At the DFT (r2SCAN) level, a (010)-oriented film of Ta₅Sn (slab thickness ca. 14 Å, Miller indices {110} in the underlying cubic lattice, W substitution at the outermost Ta positions) shows a density of states N(E) averaged over approximately EF ± 0.2 eV of 0.716 states/eV per atom. At the DFT (r2SCAN) level, the neutral Sr self-interstitial in SrRh₄Si₃ in P4/mmm (32-site supercell) shows a largest host-atom relaxation distance of 0.237 angstrom.